DFT results

neutral Y atom interacting with a neutral In atom in vacuum, lowest electronic state found, classical scattering by the repulsive part of the potential, by centre-of-mass energy | scalar-relativistic CCSD(T) (remark: not checked against measurements; less sure, as one determinant describes the pair poorly) | σm at 100 eV: 5.29 Å² | σm at 300 eV: 3.26 Å² | σm at 1000 eV: 1.83 Å² | σm at 3000 eV: 0.969 Å²
Be,O-codoped wurtzite Al0.67Sc0.33N with 2.08% of the cation sites occupied by Be and 2.08% of the anion sites by O, stress-free, one quasi-random Al31Sc16BeN47O cell | r2SCAN+rVV10 | static relative permittivity εr normal to c at constant strain: 9.40 | static dielectric constant parallel to c at constant strain, ε∥^S: 13.13
layered hexagonal AlN co-doped with 16.7 cat% Mg and 8.33 cat% Ta, held flat, clamped to the wurtzite phase's (0001) plane at -3% biaxial strain, one quasi-random Al36Mg8Ta4N48 cell | HSE06 on r2SCAN+rVV10 geometries (remark: not checked against measurements) | top of the valence band relative to that in the wurtzite film after aligning at the anion sites: 0.81 eV | lowest unoccupied level with respect to that of the wurtzite film, using the anions for alignment: -0.42 eV
amorphous In-Ga-Zn-O (In:Ga:Zn = 10:1:1), O atom (neighbours Zn at 2.02 Å (which has 5 O), In at 2.12 Å (5 O), In at 2.19 Å (6 O), In at 2.23 Å (6 O); 2.54 Å from the defect) at an O vacancy (charge 0; the missing O was bonded to 4 In; nearest metals In at 1.7 Å, In at 2.3 Å, In at 2.6 Å, In at 2.7 Å and Ga at 3.4 Å) | DFT-r2SCAN (remark: such values missed their lab check; a learned potential made the glass; it may ionize in a larger cell) | ¹⁷O quadrupolar coupling constant C_Q: -1.38 MHz | quadrupolar asymmetry parameter ηQ: 0.59
amorphous In-Ga-Zn-O (In:Ga:Zn = 1:3:2), Zn atom (neighbours O at 1.97, 1.97, 2.01 and 2.04 Å; nearest metal Zn at 3.02 Å; 2.65 Å from the defect) at an O vacancy (charge +2; the missing O was bonded to 1 In, 1 Ga and 1 Zn; nearest metals In at 2.2 Å, Ga at 2.5 Å, Zn at 2.7 Å, Zn at 3.0 Å and Ga at 3.8 Å) | LAK ΔSCF on r2SCAN geometries (remark: not checked against measurements; a learned potential made the glass; includes a lasting rearrangement of the glass; without the cell's charged background, about 0.2 eV higher per unit of positive charge) | Zn 2p XPS binding energy shift vs. the mean over Zn atoms in the defect-free film: -0.62 eV
the 180° domain wall on (11-20) in wurtzite MgS, the armchair inversion boundary | r2SCAN+rVV10 (remark: not checked against measurements) | DW energy: 106.3 mJ/m² | DW migration barrier (whole wall, one step): 104.2 mJ/m² | Ec for barrierless motion of the whole domain wall (0 K): 19 MV/cm | polarisation change across the domain wall: 109.3 μC/cm2
wurtzite cadmium selenide in P6_3mc, Na in an interstitial position (Na_i) | DD-RSH-CAM (remark: a lower state may be missing; this method missed its lab check) | maximum stable charge state, q_max: 1 e | lower limit of the stable charge states: 0.00 e
gaseous MoCl4(NEtMe), name: tetrachloro(ethylmethylamido)molybdenum | ωB97M-V//ωB97X-D3(BJ) | energy of the optimised anion relative to the vertically formed anion: -0.71 eV
one V atom on suspended single-layer 1H-NbS2 with two vertically aligned S vacancies, one per face, where it lands, in a periodic sheet of 46 atoms | rev-vdW-DF2 | Φ (atom side): 5.68 eV
gas-phase ion-pair formation e⁻ + SnMeI2 → SnMeI⁺ + I⁻ + e⁻ | PBE0-D3(BJ)//ωB97X-D3(BJ) (remark: not checked against measurements) | thermodynamic threshold energy at 0 K: 6.74 eV
MgO in Fm-3m, F on O's site next to F on O's site, in its lowest form at each charge | DFT-HSE06 (remark: the pair may not be bound; not checked against measurements) | variation in defect formation energy with Fermi level at the top of the valence band, charge state +2, isotropic volume change of -1.5%: 88 meV | variation in defect formation energy with Fermi level at the top of the valence band, charge state +2, isotropic volume change of +1.5%: -88 meV | formation energy relative to the unstrained crystal at -2% biaxial strain in the (001) plane, most stable orientation, defect charge +2, Fermi energy at the valence band edge: 238 meV | formation energy relative to the unstrained crystal at +2% biaxial strain in the (001) plane, most stable orientation, defect charge +2, Fermi energy at the valence band edge: -130 meV | E_form(ε = -1%) − E_form(ε = 0), uniaxial σ ∥ [110], q = +2, EF = EV, lowest-energy orientation: 99 meV | E_form(ε = +1%) − E_form(ε = 0), uniaxial σ ∥ [110], q = +2, EF = EV, lowest-energy orientation: 45 meV
reaction Hf(N(CH3)2)(NH)* → Hf(N(CH3)2)N* + H* on Hf/N-terminated HfN(100) | harmonic transition-state theory on optB88-vdW//rev-vdW-DF2 (remark: the same calculation in rev-vdW-DF2 missed its lab check on barriers; the program warned about an electronic state; the barrier may be too low, as DFT didn't follow the whole path) | log10 of the forward rate constant in s⁻¹ at 200 °C: 1.1 | log10 of the forward rate constant in s⁻¹ at 300 °C: 3.2 | log10 of the forward rate constant in s⁻¹ at 400 °C: 4.6 | log10 of the backward rate constant in site⁻¹ s⁻¹ at 300 °C and unit coverages: 6.0
wz-AlN:Zn,Ta with 4.17% Zn and 2.08% Ta as percentages of all cation sites, stress-free, one quasi-random Al45Zn2TaN48 cell, single domain | DFT-PBEsol (remark: the same calculation in r2SCAN+rVV10 missed its lab check) | piezoelectric modulus d33: 6.7 pm/V | piezoelectric modulus d31: -2.7 pm/V | piezoelectric modulus d15: -3.2 pm/V | clamped-film piezoelectric coefficient d33,f along c: 4.88 pm/V
Si(100)-(2×1)-H phase with all dimers doubly occupied as H–Si–Si–H, band of the Si-H stretch of SiH bonded to three Si (2 modes per cell) at the reacting site before the step Si-H* + MoO2Cl2 → Si-MoO2Cl* + HCl, 1.2 nm² cell | DFT-PBEsol | intensity-weighted average harmonic wavenumber: 2095 cm⁻¹
the aqueous cleavage of the Sc-O bond of Sc(OH)F(H2O)-OSc(OH)2(H2O) (a cluster model of Sc2O3) by HF2⁻, 3 further explicit waters, etchant at 1 mol/L, a path on which the metal first binds the new group | ωB97M-V/C-PCM//B3LYP-D4 (remark: this method missed its lab check; includes the metal's uptake of water; the metal may hold too few waters; forms with a further bridge, which can be much lower, were left out) | ΔG of the product complex vs. separated reactants (25 °C): -136.2 kJ mol⁻¹
hafnium oxide (HfO2) in P2_1/c, baddeleyite structure, axes a < b < c, β = 100°, in shear on (110) along [00-1], other stresses relaxed | DFT-PBEsol | true (Cauchy) shear stress when sheared by 1.4%: 1.23 GPa | true (Cauchy) shear stress when sheared by 3.5%: 3.04 GPa | true (Cauchy) shear stress when sheared by 7%: 5.89 GPa | true (Cauchy) shear stress when sheared by 8.8%: 7.15 GPa | true (Cauchy) shear stress when sheared by 10.5%: 8.12 GPa | true (Cauchy) shear stress when sheared by 11.5%: 8.38 GPa
the reaction SiH3Br* → SiH3* + Br* on W(110) | harmonic transition-state theory on r2SCAN+rVV10//rev-vdW-DF2 (remark: the same calculation in rev-vdW-DF2 missed its lab check on barriers; it probably has a faster way to split; the saddle is mainly another motion than the bond's breaking; further bonds break past the saddle) | log10 of the forward rate constant in s⁻¹ at 200 °C: 11.9 | log10 of the forward rate constant in s⁻¹ at 300 °C: 12.2 | log10 of the forward rate constant in s⁻¹ at 400 °C: 12.4 | log10 of the backward rate constant in site⁻¹ s⁻¹ at 300 °C and unit coverages: 2.9 | log10 of the fraction of gas-phase collisions with the surface that lead to reaction at 300 °C: 0.0
splitting of the germanium–hydrogen bond of Ge(SiH3)2F–H (a cluster mimicking SiGe) by the OH⁻ anion in water, 3 further explicit waters, etchant at 1 mol/L, associative path | PBE0-D3(BJ)/SMD//B3LYP-D4 (remark: this method missed its lab check; in ωB97M-V/SMD it lies below a neighboring minimum, so is no barrier from that side) | G(TS1) − ΣG(isolated reactants) at 25 °C (Ge–O bond formation and 2 H transfers): 31.5 kJ mol⁻¹
beta-gallium oxide in C2/m, Ga monovacancy (V_Ga), charge -1, spin 1, on the Ga site with 4 O at a mean 1.84 Å, about C2h symmetry, nucleus: Ga with 6 O at 1.93 to 2.10 Å, 3.47 Å from the atom with the most spin, mean of 2 alike | PBEsol on HSE06 geometries | CQ(⁶⁹Ga): 12.3 MHz | net unpaired spin inside the atomic Voronoi polyhedron: -0.001 electrons
hydrogenated amorphous carbon with 36 atomic percent hydrogen (simulated as C96H54), one HF molecule, at one cell's lowest site, centred 2.1 Å from the nearest atom of the undisturbed glass, closest contact H to C 1.95 Å | r2SCAN on r2SCAN+rVV10 geometries (remark: not checked against measurements; the glass is a bond-switching model) | solution energy E_sol (gas-phase reference, negative = bound): -0.29 eV
Cl-adsorbed Cu(111) (θ = 6.1 Cl/nm², initially adsorbate-free surface), reaction Cl(g) → Cl(surface), 0.66 nm² cell | RPBE//r2SCAN+rVV10 (remark: r2SCAN+rVV10 missed its lab check) | average reaction energy from zero to this coverage: -2.78 eV
amorphous InGaZnO4, In atom (bonded to 6 O; 2.56 Å from the defect) at interstitial H (charge +1; as a hydroxyl; nearest metals Zn at 2.3 Å, Zn at 2.5 Å, In at 2.5 Å, In at 2.6 Å and In at 2.8 Å) | HSE06 on r2SCAN geometries (remark: such values missed their lab check, which had only other elements; a learned potential made the glass) | indium-115 quadrupolar coupling C_Q: 300 MHz
neutral He atom interacting with a neutral S atom in vacuum, lowest electronic state found, relative to the separate atoms | scalar-relativistic CCSD(T) (remark: not checked against measurements) | interaction energy ΔE_int at 1.2 Å: 3.141 eV | interaction energy ΔE_int at 1.3 Å: 2.405 eV | interaction energy ΔE_int at 1.4 Å: 2.003 eV | interaction energy ΔE_int at 1.5 Å: 1.779 eV | interaction energy ΔE_int at 1.6 Å: 1.646 eV | interaction energy ΔE_int at 1.8 Å: 1.140 eV
indium gallium oxide (amorphous, 3 In per 1 Ga), O atom (bonded to 3 In and 1 Ga at 1.93 to 2.29 Å), defect-free, quenched sample 4 | LAK on r2SCAN geometries (remark: such values missed their lab check; a learned potential made the glass) | ¹⁷O quadrupolar coupling constant C_Q: 2.48 MHz